formula & system & theory & remark & energy of the uncleaved crystal above the bulk monoclinic phase (space group P21/c) [meV per cation] \\
\hline
isolated slab with 8 metal-atom layers built from bulk P42/nmc Hf₀.₅Zr₀.₅O₂ in the (112) orientation & 4 H₂O adsorbed on each side of the slab per 37 Å² cell, Hf and Zr on alternating planes, indexed to a 3.6 × 3.6 × 5.2 Å bulk cell & one-shot HSE06 on r²SCAN+rVV10 orbitals and geometries & not checked against measurements & 125.9 \\
isolated slab with 4 metal-atom layers built from bulk ferroelectric Pca21 ZrO₂ in the (011) orientation & bulk polarization along c, 1×2 supercell, transfer of 1 O²⁻ per 76 Å² cell to the positive termination from the negative one, polarity assigned as cleaved & LDA on r²SCAN+rVV10 geometries & not checked against measurements & 40.1 \\
self-supporting (101)-cut sheet of orthorhombic HfO₂ (polar space group Pmn2_1, No. 31) made up of 6 layers of cations & indexed on a 3.4 × 5.1 × 3.8 Å cell, with 1 × (OH⁻ added on the positive face and H⁺ added on the negative face) per 26 Å² cell, faces named by its polarization as cut & HSE06 on r²SCAN+rVV10 geometries & not checked against measurements & 135.6 \\